Computed values

Pd2HfSb (palladium hafnium antimonide) (space group P6_3/mmc, no. 194); r²SCAN; mean Bader basin volume V_Bader of Pd: 18.8 Å3; mean Bader basin volume V_Bader of Hf: 14.5 Å3; mean Bader basin volume V_Bader of Sb: 21.7 Å3
Ta4Nb5Ru (space group P4/mmm); r²SCAN; mean Bader basin volume V_Bader of Ta: 18.4 Å3; mean Bader basin volume V_Bader of Nb: 16.4 Å3; mean Bader basin volume V_Bader of Ru: 19.7 Å3
KLiCdO2 (potassium lithium cadmium oxide) (space group C2/m, no. 12); r²SCAN; mean Bader basin volume V_Bader of K: 18.4 Å3; mean Bader basin volume V_Bader of Li: 3.0 Å3; mean Bader basin volume V_Bader of Cd: 18.0 Å3; mean Bader basin volume V_Bader of O: 16.8 Å3
Sc2Ir3Si (scandium iridium silicide) (space group R-3m, no. 166); r²SCAN; mean Bader basin volume V_Bader of Sc: 10.4 Å3; mean Bader basin volume V_Bader of Ir: 21.4 Å3; mean Bader basin volume V_Bader of Si: 10.5 Å3
intermetallic Nb12Pt3In (space group Pmmm, no. 47); r²SCAN; mean Bader basin volume V_Bader of Nb: 15.9 Å3; mean Bader basin volume V_Bader of Pt: 23.4 Å3; mean Bader basin volume V_Bader of In: 20.4 Å3
Sc8ZrN6 (scandium zirconium nitride) (space group R-3, no. 148); r²SCAN; mean Bader basin volume V_Bader of Sc: 12.1 Å3; mean Bader basin volume V_Bader of Zr: 11.8 Å3; mean Bader basin volume V_Bader of N: 14.4 Å3
CrMoO3 (chromium molybdenum oxide) (space group R-3, no. 148); r²SCAN+U; mean Bader basin volume V_Bader of Cr: 7.7 Å3; mean Bader basin volume V_Bader of Mo: 11.9 Å3; mean Bader basin volume V_Bader of O: 11.4 Å3
erbium trichloride (ErCl3) (space group C2/m, no. 12); r²SCAN+rVV10; mean Bader basin volume V_Bader of Er: 14.1 Å3; mean Bader basin volume V_Bader of Cl: 33.2 Å3
PdAu3Al2 (space group C2/m); r²SCAN; mean Bader basin volume V_Bader of Pd: 22.4 Å3; mean Bader basin volume V_Bader of Au: 20.1 Å3; mean Bader basin volume V_Bader of Al: 7.1 Å3
DyCuPb (space group P63/mmc); r²SCAN; mean Bader basin volume V_Bader of Dy: 18.1 Å3; mean Bader basin volume V_Bader of Cu: 18.0 Å3; mean Bader basin volume V_Bader of Pb: 30.9 Å3
CsCaPdF6 (space group Imma); r²SCAN; mean Bader basin volume V_Bader of Cs: 36.3 Å3; mean Bader basin volume V_Bader of Ca: 12.1 Å3; mean Bader basin volume V_Bader of Pd: 12.8 Å3; mean Bader basin volume V_Bader of F: 15.5 Å3
Sr2Ag2TeSF2 (space group P4mm, no. 99); r²SCAN; mean Bader basin volume V_Bader of Ag: 19.6 Å3; mean Bader basin volume V_Bader of Sr: 17.6 Å3; mean Bader basin volume V_Bader of Te: 36.7 Å3; mean Bader basin volume V_Bader of S: 26.6 Å3; mean Bader basin volume V_Bader of F: 14.3 Å3
CaZrWO6 (space group P-31c); r²SCAN; mean Bader basin volume V_Bader of Ca: 12.5 Å3; mean Bader basin volume V_Bader of Zr: 10.2 Å3; mean Bader basin volume V_Bader of W: 8.6 Å3; mean Bader basin volume V_Bader of O: 15.0 Å3
BiGa2Se4 (space group P4/nnc); r²SCAN+rVV10; mean Bader basin volume V_Bader of Bi: 29.4 Å3; mean Bader basin volume V_Bader of Ga: 13.8 Å3; mean Bader basin volume V_Bader of Se: 32.3 Å3
Sr3In2Ge4 (strontium indium germanide) (space group C2/m, no. 12); r²SCAN; mean Bader basin volume V_Bader of Sr: 20.6 Å3; mean Bader basin volume V_Bader of In: 25.5 Å3; mean Bader basin volume V_Bader of Ge: 32.0 Å3
BaAg2BSe4 (space group I-42m, no. 121); r²SCAN; mean Bader basin volume V_Bader of Ag: 22.1 Å3; mean Bader basin volume V_Bader of Ba: 25.9 Å3; mean Bader basin volume V_Bader of B: 6.6 Å3; mean Bader basin volume V_Bader of Se: 28.0 Å3